crystal  case  theory  isotropic hyperfine interaction with the oxygen-17 nucleus [MHz]  ¹⁷O anisotropic HFCC A_aniso (A∥ = A_iso + 2A_aniso) [MHz]  ¹⁷O C_Q [MHz]  integrated spin magnetization in the atom's Voronoi volume [electrons]
alpha-quartz silica  complex formed by O-site F and a Si vacancy, charge 0, spin 1/2, about C1 symmetry, nucleus: O with 2 Si at 1.61 to 1.62 Å, 2.52 Å from the atom with the most spin  DD-PBE0 on HSE06 geometries  -5.20  -8.36  -5.27  0.041